With RPBE//r²SCAN+rVV10, we obtain for the etch step (*Si)2SiCl2 + HCl(g) → (*Si)SiCl3 + *SiH (HCl breaking the Si-Si back bond; once the site has reacted with 1 HCl) on dimer-reconstructed Si(100)-(2×1) surface with each dimer atom capped by one Cl (1.18 nm² cell) (remark: not checked against measurements; includes the strain of a crowded layer) an adsorption energy before reaction (negative if bound) of 0.05 eV and a reaction energy (from the separated reactants to the product) of 0.20 eV.